Calculated properties

crystal & space group & case & lab value & theory & remark & result \\
\hline
MnCuZn$_{6}$ & #123 & (001) biaxial strain, ε = -1% & - & mTASK & - & magnetization M 0.50 μ_B/atom \\
SrCO$_{3}$ & #160 & - & - & BEEF-vdW & - & lowest optical phonon frequency at Γ (imaginary shown as negative) 57.30 1/cm \\
HgMn$_{3}$STe$_{3}$ & #38 & fixed HgZn$_{3}$STe$_{3}$ cell & - & r²SCAN & without LO-TO splitting & highest phonon wavenumber at q = 0 (without LO–TO splitting) 318 1/cm \\
PtSSe & #12 & (100) biaxial strain, ε = +2.4% & - & r²SCAN+D3(BJ) & - & maximum first-shell bond length around selenium 2.528 angstrom; ε$_{⊥}$ (normal to the (100) plane) -2.059 % \\
ZnAl2SnSb4 & I-42m & - & - & HSE06 & - & theoretical bandgap energy 0.97 eV \\
Hg2ZnSeTe2 & Imm2 & - & - & HSE06 & - & m$_{e}$* 0.04 m_e \\
RbYO$_{2}$ & #194 & - & - & HSE06+BSE & - & index of refraction at 589 nm (excitons included) 2.011 \\
Cd$_{3}$HgSSe$_{3}$ & #38 & - & - & SG4 & - & VRH shear modulus G 14.81 GPa; modulus of elasticity (Hill average) 40.67 GPa; ν (Hill average) 0.373; longitudinal wave velocity of the polycrystalline aggregate 3.468 km s⁻¹; transverse elastic wave velocity in the polycrystal 1.561 km s⁻¹; Debye temperature derived from elastic moduli 173.5 K \\
W4GaC2As & P-6m2 & - & - & SOGGA & - & theoretical bandgap energy 0.00 eV \\
Rb$_{2}$Pd$_{3}$Se$_{4}$ & #69 & fixed Cs$_{2}$Pd$_{3}$Se$_{4}$ cell & - & rMS-RPBEl & doubtful: it relaxed to a cell whose proportions differ from the given one's by over 8% & theoretical bandgap energy 1.32 eV \\
MgZnSSe & #160 & (10$\bar{1}$0) biaxial strain, ε = -2.4% & - & r²SCAN & - & length of lattice vector c 19.13 angstrom; ρ 3.769 g/cm³; average nearest-neighbor distance 2.373 angstrom; shortest Zn nearest-neighbour distance 2.316 angstrom; maximum first-shell bond length around zinc 2.455 angstrom; ε$_{⊥}$ (normal to the (10$\bar{1}$0) plane) 2.182 % \\
MoRuNi$_{2}$ & #139 & - & - & HISS & - & average volume per atom 12.1 Å³/atom \\
HgSe & #136 & - & HgSe (F-43m): band gap = 0.0 eV (zero-gap material) & HSEsol & - & theoretical bandgap energy 0.00 eV \\
Nb3MoRu2 & P4/mmm & - & - & SCAN & - & average volume per atom 16.1 Å³/atom \\
AcLaTl$_{2}$S$_{4}$ & #10 & - & - & LAK & doubtful: it includes the strain energy of another functional's geometry & formation enthalpy -1.84 eV atom⁻¹ \\
Sc3Sb2Se & Immm & - & - & LDA (VWN) & - & DOS near E$_{F}$ (about ±0.2 eV) 0.402 states/eV per atom \\